Calculated properties

| crystal | space group | system | method | remark | result |
|---|---|---|---|---|---|
| Ta2TiCr3P3 | Amm2, orthorhombic | - | GGA-PBEsol | - | density of states within about 0.4 eV of the Fermi level 0.595 states/eV per atom; shear modulus (Hill average) 142.1 GPa; Young's modulus (Hill average) 358.7 GPa; highest zone-centre vibration of the computed cell 454.9 cm⁻¹; energy of mixing from TaCrP and TiCrP in the P-62m structure -19.60 meV/atom; Poisson's ratio (Hill average) 0.262 |
| Nb3PdS6 | R-3, rhombohedral | - | HSE | doubtful: it includes the strain energy of another functional's geometry | formation energy -1.0 eV/atom |
| Cd2OSe (110) surface | Cmc2_1, orthorhombic | 3.6 Å slab | r²SCAN | - | electron affinity 3.8 eV |
| La3Ru2Sn7 | P2/m, monoclinic | substitutional indium on the tin site (In_Sn) (site 3 of 4), 1 in every 14 substituted | rev-vdW-DF2 | doubtful: it includes the strain energy of another functional's geometry | substitution energy 0.2 eV |
| Co5Si | P4/mmm | (110) surface, 7.3 Å film | GGA-PBEsol | - | net magnetic moment 1.1 μB/atom |
| PuRu (110) surface | Pm-3m, cubic | 9.4 Å slab | DFT-LDA | doubtful | density of states within about 0.2 eV of the Fermi level 2.928 states/eV per atom; spin polarisation near the Fermi level 74.46 %; largest spin moment on one atom 4.753 μB |
| La2Ir3NiP4 | P-4m2, tetragonal | neutral phosphorus-site vacancy (V_P) (site 1 of 3), supercell size: 40 atoms, reference: pure elements | r²SCAN | - | formation energy 2.2 eV |
| SnTeS4 | - | substitutional tantalum on the tin site (Ta_Sn) in a sheet, 1 in every 12 substituted | r²SCAN+rVV10 | doubtful: it includes the strain energy of another functional's geometry | substitution energy -2.0 eV |
| CrRh7 | Fm-3m, cubic | substitutional manganese on the chromium site (Mn_Cr), 1 in every 4 substituted | r²SCAN | - | density of states within about 0.4 eV of the Fermi level 1.096 states/eV per atom; spin polarisation near the Fermi level 16.35 %; largest spin moment on one atom 4.026 μB |
| In8N3As5 | Pmm2 | neutral In-on-As antisite (site 2 of 3), 32-atom cell | r²SCAN | - | mean outward shift of the defect site's first shell of neighbours 0.124 Å; largest shift of a host atom 0.259 Å |
| Mo2WPt6Cu3 | Cmmm | - | EAM (force field) | - | transverse speed of sound in a polycrystal 1.668 km/s; elastic Debye temperature 230.3 K |
| VIr3 (0001) surface | P6_3/mmc, hexagonal | 6.5 Å slab | GGA-PBEsol | - | work function 5.4 eV |